DFT results

Within optB88-vdW//rev-vdW-DF2, c-[C(CH3)(O)CHCCCH]* → CH3C(O)CHCCCH* on Rh(100) (remark: not checked against measurements) is found to have a ΔEr (each adsorbed species calculated separately) of -0.67 eV.
The etch step (*O)2SiF(OH) + HF(g) + NH3(g) → (*O)2SiF2 + H2O(g) + NH3(g) (HF replacing OH, with NH3 as the proton's relay) on amorphous SiO2 (4.1 OH/nm²) (1.45 nm² cell, Si site starting with one 1.59 Å bond to F and 1.59, 1.61 and 1.63 Å bonds to O) was studied in rev-vdW-DF2//r2SCAN+rVV10 (remark: not checked against measurements; one patch of a glass that a learned potential made; one site of one small amorphous model; the reference surface relaxed to a lower form; the surface is metastable, as it has a lower form), where its energy of reaction between the separated reactants and the separated products equals -0.20 eV.
the reaction SiF3CH3* → CH3* + SiF3* on Mo/Si-terminated tetragonal MoSi2(110) was studied in rev-vdW-DF2 (remark: not checked against measurements), where its ΔEr (each adsorbed species calculated separately) equals -0.22 eV.
the reaction Sc(Me-amd)Cp2* → Sc(CH3NC(CH3)NCH2)Cp2* + H* on Sc/Si-terminated ScSi(010) (axes c < a < b) (Me-amd: N,N'-dimethylacetamidinate) was studied in optB88-vdW//rev-vdW-DF2 (remark: this method puts whole depositions too far uphill; an adsorbate's ring lies on the surface, and has nearly left its metal), where its ΔEr (each adsorbed species calculated separately) equals 0.07 eV.
the reaction cyclo[C(CH2CH3)(O)CHCHCHCH]* → cyclo[C(CH2CH3)(O)CHCCHCH]* + H* on Ir(100) was studied in RPBE//rev-vdW-DF2 (remark: not checked against measurements), where its ΔEr (each adsorbed species calculated separately) equals 0.40 eV.
the reaction Al(acac)I* → AlI* + acac* on Al/Cu-terminated η2-CuAl(001) (axes b < c < a) (acac: acetylacetonate) was studied in r2SCAN+rVV10//rev-vdW-DF2 (remark: this method puts whole depositions too far uphill), where its ΔEr (each adsorbed species calculated separately) equals 1.21 eV.
Within optB88-vdW//rev-vdW-DF2, the reaction Zr(CH3NCH2)(N(CH3)2)3* → Zr(N(CH3)2)3* + CH3NCH2* on Al-terminated D023-ZrAl3(110) (remark: this method puts whole depositions too far uphill) is found to have a ΔEr (each adsorbed species calculated separately) of 0.16 eV.
Within r2SCAN on r2SCAN+rVV10 geometries, the reaction Zr-O + H2 → Zr-H + H-O of one molecule with one Zr-O bond in a-Zr2Al2O7 (single reaction site chosen for low E_product, 2 Å bond, first shell of attacked Zr: 6 O, of leaving O: 3 Zr, θ at O = 103° and 126° relative to the bond) (remark: the same calculation in r2SCAN+rVV10 missed its lab check on reaction energies; a learned potential made the glass; other bonds change too; the search is unsure in glasses with a metal; the attacked bond doesn't fully break) is found to have a reaction energy relative to the gas-phase molecule and the pristine glass (negative = exothermic) of 0.66 eV.
Within RPBE//r2SCAN+rVV10, the etch step (*N)2HfF2 + HF(g) → (*N)HfF3 + *NH (HF breaking the Hf-N back bond; once the site has reacted with 1 HF; Hf in place of the reacting Si atom; the site also has a dative bond to *NH; the site also has a dative bond to *NH2) on β-Si3N4(0001) with a mixed termination of 6.0 NH2 nm⁻² and 6.0 NH nm⁻² (in-plane cell area of 1.50 nm²) (remark: not checked against measurements; other bonds change too) is found to have a product energy relative to the separated reactants at the best site found of -1.31 eV.
Within ωB97M-V//r2SCAN+rVV10, the etch step *TiF + *O + HF(g) + H2O(g) → *TiF-F + *O-H + H2O(g) (HF splitting its H-F bond over TiF and O, with H2O as the proton's relay) on fluorine-covered rutile TiO2(110) slab with 5.2 atop and 5.2 bridge-site F atoms per nm² (cell area 1.15 nm²) (remark: not checked against measurements; sensitive to the slab's thickness; the product is barely a minimum; the surface is metastable, as it has a lower form) is found to have a reaction energy before product desorption, relative to the separated reactants of 0.17 eV.
Ni(CO)3* → Ni(CO)2* + CO* on Al-terminated Ni2Al3(10-11) was studied in optB88-vdW//rev-vdW-DF2 (remark: this method puts whole depositions too far uphill; a bond is so stretched that an adsorbate may be little more than its pieces), where its ΔEr (each adsorbed species calculated separately) equals -0.79 eV.
Within rev-vdW-DF2, N2O(ads) → NO(ads) + N(ads) on Ru(0001) at an O precoverage of 9.8 nm⁻² (A = 1.02 nm²) (remark: not checked against measurements) is found to have a ΔEr (each adsorbed species calculated separately) of -0.93 eV.
Within RPBE//rev-vdW-DF2, Pt(PF3)2(ads) → Pt(PF3)(ads) + PF3(ads) on Pt(111) (remark: this method puts whole depositions too far uphill) is found to have a ΔEr (each adsorbed species calculated separately) of -0.01 eV.
The reaction P=O + H2 → P(H)-OH of one molecule with one P=O bond in P-doped amorphous SiO2 (PSG) with eight Si atoms for every P atom (simulation cell Si32P4O74) (attack on P at one representative 1.45 Å double bond whose O is attached to 1 P, with P–O distances of 1.45, 1.57, 1.58 and 1.58 Å around the attacked atom) was studied in r2SCAN on r2SCAN+rVV10 geometries (remark: the same calculation in r2SCAN+rVV10 missed its lab check on reaction energies; the glass is a bond-switching model), where its reaction energy relative to the gas-phase molecule and the pristine glass (negative = exothermic) equals 0.64 eV.
Within rev-vdW-DF2 on r2SCAN+rVV10 geometries, the reaction B-O + HBr → B-Br + H-O of one molecule with one B-O bond in borophosphosilicate glass with a 3:2:14 molar ratio of boron to phosphorus to silicon (model composition Si28B6P4O75) (one representative bond, r = 1.36 Å, attacked atom B (neighbors O ×3), leaving atom O (neighbors B ×1, Si ×1, bond angle 137°)) (remark: the same calculation in r2SCAN+rVV10 missed its lab check on reaction energies; the glass is a bond-switching model; the attacked bond doesn't fully break) is found to have a reaction energy relative to the gas-phase molecule and the pristine glass (negative = exothermic) of 0.61 eV.
Within optB88-vdW//rev-vdW-DF2, SiHBr(ads) → SiBr(ads) + H(ads) on Si-terminated Mo5Si3(110) (remark: not checked against measurements) is found to have a ΔEr (each adsorbed species calculated separately) of -0.18 eV.
the reaction SiH2Cl2* → SiHCl2* + H* on Ru/Si-terminated CsCl-type RuSi(110) with 6.2 CO per nm² preadsorbed (A = 0.97 nm²) was studied in RPBE//rev-vdW-DF2 (remark: not checked against measurements), where its ΔEr (each adsorbed species calculated separately) equals -0.26 eV.
splitting of Al(C2H5)Cl2* into AlCl2* + C2H5* on the mixed aluminum/ruthenium-terminated RuAl(110) surface was studied in r2SCAN+rVV10//rev-vdW-DF2 (remark: this method puts whole depositions too far uphill; the slab's lower magnetic state isn't used), where its ΔEr (each adsorbed species calculated separately) equals -0.04 eV.
The reaction SiHCl2* → SiHCl* + Cl* (decomposition of an adsorbed fragment; the group's Cl moves to a surface Ge atom that is three or more bonds from its site, and its Si atom bonds to a surface Ge atom that is two bonds from its site) at the two atoms of one dimer (Ge-SiHCl2 and Ge-H) on otherwise clean germanium (001)-(2×1) surface (surface supercell of 2.56 nm²) was studied in HSE06-D3(BJ)//r2SCAN+rVV10 (remark: not checked against measurements; a state with two lone dangling bonds may have a lower, spin-polarized form; the reference surface relaxed to a lower form), where its reaction energy equals 0.66 eV.
Within RPBE//r2SCAN+rVV10, the etch step (*Si)2(*SiCl)CCl + Cl(g) → (*Si)(*SiCl)CCl2 + *Si• (Cl• breaking the C-Si back bond, from the C side; C in place of the reacting Si atom) on Cl-terminated Si(100)-(2×1), one Cl per dimer atom (cell area 1.18 nm²) (remark: not checked against measurements; other bonds change too; without the halogen atom's spin-orbit coupling) is found to have a reaction energy with the separated reactants as the zero of energy of -0.58 eV.
the dissociation of SiH2I2* into SiHI2* and H* on the Si-terminated NbSi2(10-12) surface precovered with 13.7 Si atoms/nm² (A = 1.53 nm²) was studied in optB88-vdW//rev-vdW-DF2 (remark: not checked against measurements; the layer has a lower arrangement that the search missed), where its ΔEr (each adsorbed species calculated separately) equals -0.93 eV.
the reaction CCCC* → CCC* + C* on Al/Co-terminated CoAl(110) was studied in RPBE//rev-vdW-DF2 (remark: not checked against measurements; the program warned about an electronic state), where its ΔEr (each adsorbed species calculated separately) equals 0.09 eV.
Within r2SCAN+rVV10, the reaction S-S + H2O → S-OH + H-S of one molecule with one S-S bond in amorphous GeS2 (at one 2.06 Å bond picked for a low transition state, with the attacked S bonded to 1 S and 1 Ge, and the leaving S to 1 S and 1 Ge at an angle of 106° to the bond) (remark: this method missed its lab check on reaction energies; a learned potential made the glass) is found to have a reaction energy relative to the gas-phase molecule and the pristine glass (negative = exothermic) of 0.77 eV.
the CH3OH* → CH3O* + H* step on a θ-CuAl2(101) slab with mixed Al/Cu termination was studied in optB88-vdW//rev-vdW-DF2 (remark: not checked against measurements), where its ΔEr (each adsorbed species calculated separately) equals -0.98 eV.